First-principles data

Calculations on AgAu3O4 (P-1) (P-1 order with 46% unlike pairs) with r2SCAN yield a length of lattice vector a of 6.715 Å, a cell length b of 6.724 Å, a cell length c of 6.769 Å, a ρ of 10.06 g/cm^3 and an average nearest-neighbor distance ⟨d_NN⟩ of 2.013 Å.
Calculations on Al5GaFe6 (Cmmm) (in the ferromagnetic phase) with PBEsol yield a length of lattice vector a of 4.024 Å, a cell length b of 12.07 Å, a cell length c of 5.699 Å, a ρ of 6.474 g/cm^3 and an average nearest-neighbor distance ⟨d_NN⟩ of 2.454 Å.
Calculations on SrCa2N2 (P-3m1) with r2SCAN yield a length of lattice vector a of 3.984 Å, a cell length c of 6.756 Å, a ρ of 3.500 g/cm^3 and an average nearest-neighbor distance ⟨d_NN⟩ of 2.487 Å.
With r2SCAN, we obtain for Ge4SiC (P3m1) a length of lattice vector a of 3.722 Å, a cell length c of 9.255 Å, a ρ of 4.944 g/cm^3, an average nearest-neighbor distance ⟨d_NN⟩ of 2.215 Å, a minimum first-shell distance around Ge of 2.008 Å and a longest center-to-vertex distance in the Ge coordination polyhedron of 2.418 Å.
With r2SCAN, we obtain for Bi3PtNi (P21/m) (under an applied pressure of 6 GPa) a length of lattice vector a of 7.492 Å, a cell length b of 3.921 Å, a cell length c of 7.507 Å, a ρ of 13.37 g/cm^3, an average nearest-neighbor distance ⟨d_NN⟩ of 2.684 Å and a minimum first-shell distance around Pt of 2.761 Å.
With r2SCAN, we obtain for Pd3Ti (Pmmn) a length of lattice vector a of 4.434 Å, a cell length b of 5.534 Å, a cell length c of 4.854 Å, a ρ of 10.24 g/cm^3, an average nearest-neighbor distance ⟨d_NN⟩ of 2.728 Å and a minimum first-shell distance around Pd of 2.724 Å.
With PBEsol, we obtain for GdNbO4 (I41/a) (+2.4% biaxial strain in the (001) plane) a length of lattice vector a of 5.346 Å, a cell length c of 10.85 Å, a ρ of 6.732 g/cm^3, an average nearest-neighbor distance ⟨d_NN⟩ of 1.962 Å, a minimum first-shell distance around Nb of 1.879 Å and a longest center-to-vertex distance in the Nb coordination polyhedron of 1.879 Å.
With r2SCAN, we obtain for Al2CuIr2MnZr2 (P-4m2) (P-4m2 configuration, 33% heteroatomic pairs) a length of lattice vector a of 4.326 Å, a cell length c of 6.461 Å, a ρ of 10.15 g/cm^3 and an average nearest-neighbor distance ⟨d_NN⟩ of 2.673 Å.
With r²SCAN+D3(BJ), we obtain for TaSe5 (Cmcm) (under an applied pressure of 1.5 GPa) a length of lattice vector a of 3.491 Å, a cell length b of 13.06 Å, a cell length c of 12.42 Å, a ρ of 6.751 g/cm^3, an average nearest-neighbor distance ⟨d_NN⟩ of 2.515 Å and a minimum first-shell distance around Se of 2.337 Å.
Calculations on Hg3SeTe2 (I-4m2) (under an applied pressure of 6 GPa) with PBEsol yield a length of lattice vector a of 4.410 Å, a cell length c of 18.24 Å, a ρ of 8.760 g/cm^3, an average nearest-neighbor distance ⟨d_NN⟩ of 2.659 Å, a minimum first-shell distance around Te of 2.722 Å and a longest center-to-vertex distance in the Te coordination polyhedron of 2.722 Å.
With PBEsol, we obtain for CoV (Pm-3m) (+3% [111] uniaxial strain) a length of lattice vector a of 2.869 Å, a ρ of 7.732 g/cm^3, an average nearest-neighbor distance ⟨d_NN⟩ of 2.463 Å, a minimum first-shell distance around V of 2.463 Å, a longest center-to-vertex distance in the V coordination polyhedron of 2.548 Å and a mean strain normal to the load axis of -0.875 %.
With r2SCAN, we obtain for PtCo2CuRuAl5 (Cm) (+3% uniaxial strain along [010]) a length of lattice vector a of 11.91 Å, a cell length b of 4.128 Å, a cell length c of 6.817 Å, a ρ of 7.244 g/cm^3, an average nearest-neighbor distance ⟨d_NN⟩ of 2.441 Å and a minimum first-shell distance around Al of 2.335 Å.